Simulation summary

Na₄AuIBrCl in No. 10, uniaxial strain ε = -1.6% along [001]; LDA; energy relative to the unstrained cell: 0.483 meV/atom; uniaxial stress, positive in tension: -0.394 GPa
Ga₂Al₃As₅ in No. 8, uniaxially strained by -2.4% along [100], zero transverse strain; GFN1-xTB (tight binding); energy relative to the unstrained cell: 4.697 meV/atom; uniaxial stress, positive in tension: -2.822 GPa
In₂Al₃P₄Sb in No. 160, under biaxial strain of +2% in the (112̄0) plane; r2SCAN+D3(BJ); energy relative to the unstrained cell: 8.909 meV/atom; mean in-plane stress, positive in tension: 2.936 GPa
Al₃P₂As in No. 44, under biaxial strain of +1% in the (100) plane; optB88-vdW; energy relative to the unstrained cell: 2.198 meV/atom; mean in-plane stress, positive in tension: 1.629 GPa